DFT-r2SCAN run on am-InGaZnO4, Ga atom (bonded to 4 O; 3.66 Å from the defect) at an O vacancy holding one H (charge +1; as H on metal; the missing O was bonded to 1 In and 3 Zn; nearest metals Zn at 1.8 Å, Zn at 2.0 Å, In at 2.2 Å, Zn at 2.6 Å and Ga at 3.3 Å) (remark: such values missed their lab check; a learned potential made the glass) finished: ⁷¹Ga quadrupolar coupling constant C_Q = 11.3 MHz, asymmetry parameter of the nuclear quadrupole interaction = 0.20